First-principles data

At the r²SCAN level, the 197Au Mössbauer spectrum of La2AuAl (P4/mmm) shows a gold quadrupole splitting Δ of -0.07 mm/s, an electric field gradient (EFG) V_zz at gold nuclei of -0.71 ×10²¹ V/m² and a η of the EFG at Au of 0.00.
At the r²SCAN level, the 197Au Mössbauer spectrum of Ca-Pd-Au-Ga compound Ca2Pd3AuGa4 (P-4m2, #115) shows a gold quadrupole splitting Δ of 1.21 mm/s, an electric field gradient (EFG) V_zz at gold nuclei of 11.4 ×10²¹ V/m² and a η of the EFG at Au of 0.00.
According to r²SCAN, the 197Au Mössbauer spectrum of LiAuO2 (I4122) has a gold quadrupole splitting Δ of 2.78 mm/s, an electric field gradient (EFG) V_zz at gold nuclei of 25.5 ×10²¹ V/m² and a η of the EFG at Au of 0.40.
According to r²SCAN, the 197Au Mössbauer spectrum of hafnium gold indium carbide Hf4AuInC2 (P-6m2, #187) has a gold quadrupole splitting Δ of -4.53 mm/s, an electric field gradient (EFG) V_zz at gold nuclei of -42.7 ×10²¹ V/m² and a η of the EFG at Au of 0.00.
At the r²SCAN level, the 193Ir Mössbauer spectrum of barium iridium palladium germanide BaIrPdGe2 (I-4m2, #119) shows an iridium quadrupole splitting Δ of 0.01 mm/s.
According to r2SCAN+rVV10, the 197Au Mössbauer spectrum of La-Au-Bi compound LaAuBi2 (I4/mmm, #139) has a gold quadrupole splitting Δ of -0.39 mm/s, an electric field gradient (EFG) V_zz at gold nuclei of -3.70 ×10²¹ V/m² and a η of the EFG at Au of 0.00.
At the r²SCAN level, the 193Ir Mössbauer spectrum of Ni4IrGa5 (P4/mmm) shows an iridium quadrupole splitting Δ of 1.32 mm/s, an electric field gradient (EFG) V_zz at iridium nuclei of 8.55 ×10²¹ V/m² and a η of the EFG at Ir of 0.00.
At the r²SCAN level, the 197Au Mössbauer spectrum of Ag-Au-Bi compound Ag14AuBi (Amm2, #38) shows a gold quadrupole splitting Δ of -0.74 mm/s, an electric field gradient (EFG) V_zz at gold nuclei of -6.91 ×10²¹ V/m² and a η of the EFG at Au of 0.24.
According to r²SCAN, the 197Au Mössbauer spectrum of Ba-Pt-Au compound Ba3Pt2Au (Cmmm, #65) has a gold quadrupole splitting Δ of -0.29 mm/s, an electric field gradient (EFG) V_zz at gold nuclei of -2.44 ×10²¹ V/m² and a η of the EFG at Au of 0.87.
At the r²SCAN level, the 193Ir Mössbauer spectrum of Ti-Fe-Ir-Zn compound TiFeIr4Zn2 (P4/mmm, #123) shows an iridium quadrupole splitting Δ of -0.47 mm/s, an electric field gradient (EFG) V_zz at iridium nuclei of -3.03 ×10²¹ V/m² and a η of the EFG at Ir of 0.24.
At the r²SCAN level, the 197Au Mössbauer spectrum of yttrium palladium gold silicide YPdAuSi2 (I-4m2, #119) shows a gold quadrupole splitting Δ of -0.37 mm/s, an electric field gradient (EFG) V_zz at gold nuclei of -3.47 ×10²¹ V/m² and a η of the EFG at Au of 0.00.
At the r²SCAN level, the 197Au Mössbauer spectrum of Au-Zn compound Au2Zn (Immm, #71) shows a gold quadrupole splitting Δ of 0.78 mm/s, an electric field gradient (EFG) V_zz at gold nuclei of 7.31 ×10²¹ V/m² and a η of the EFG at Au of 0.24.
According to r²SCAN, the 197Au Mössbauer spectrum of Sr-Pt-Au-Sn compound Sr2Pt3AuSn4 (P-4m2, #115) has a gold quadrupole splitting Δ of 0.35 mm/s, an electric field gradient (EFG) V_zz at gold nuclei of 3.29 ×10²¹ V/m² and a η of the EFG at Au of 0.00.
At the r²SCAN level, the 197Au Mössbauer spectrum of Nb-Au compound Nb2Au (I4/mmm, #139) shows a gold quadrupole splitting Δ of -2.30 mm/s, an electric field gradient (EFG) V_zz at gold nuclei of -21.7 ×10²¹ V/m² and a η of the EFG at Au of 0.00.
At the r²SCAN level, the 197Au Mössbauer spectrum of rubidium gold hydride Rb3AuH6 (I4/mmm, #139) shows a gold quadrupole splitting Δ of 8.71 mm/s, an electric field gradient (EFG) V_zz at gold nuclei of 82.2 ×10²¹ V/m² and a η of the EFG at Au of 0.00.
At the r²SCAN level, the 193Ir Mössbauer spectrum of Ti-Ir-Zn compound Ti6IrZn5 (Cmmm, #65) shows an iridium quadrupole splitting Δ of 0.88 mm/s, an electric field gradient (EFG) V_zz at iridium nuclei of 5.12 ×10²¹ V/m² and a η of the EFG at Ir of 0.87.